According to r²SCAN, Ge6SiO8 [F-43m] has a formation energy from the elements of -1.56 eV/atom.
According to PBEsol, tetragonal Au₂TaMg [#139] has a N(E) within ~0.2 eV of E_F of 0.547 states/eV per atom, a mean Fermi velocity ⟨v_F⟩ of 4.969 10⁵ m/s, a G_VRH of 41.44 GPa, a Hill-averaged Young's modulus of 114.3 GPa, a Drude ħω_p (rms average over x, y and z) of 4.932 eV and a ρ_0λ averaged over transport directions of 11.42 10⁻¹⁶ Ω m².
At the AM05 level, monoclinic Zn₄BeMgSe₂Te₄ [#8] shows a computed VBM–CBM gap of 1.60 eV.
At the HSE06 level, monoclinic AuRbCsF₆ [#8] ((010) biaxial strain, ε = +1%) shows a computed VBM–CBM gap of 0.00 eV.
According to r²SCAN, monoclinic Sn₂AgBr₅ [#15] has a theoretical density of 5.028 g/cm³, a mean nearest-neighbor separation of 2.760 angstrom, a length of lattice vector a of 17.12 angstrom, a unit-cell edge length b of 6.964 angstrom, a c of 8.338 angstrom and a lattice parameter β (conventional cell) of 98.09 degrees.
At the PBEsol level, rhombohedral OsThH₆ [#166] (at a pressure of 6 GPa) shows a low-frequency dielectric constant of 34.9.
At the r²SCAN level, cubic TaGe [#225] (remark: without LO-TO splitting) shows a maximum zone-center phonon frequency (no LO-TO splitting) of 237 cm^-1.
At the vdW-DF-C09 level, HfS2 [R-3m] (+1% uniaxial strain along [0001]) shows an average volume per atom of 22.1 Å3/atom.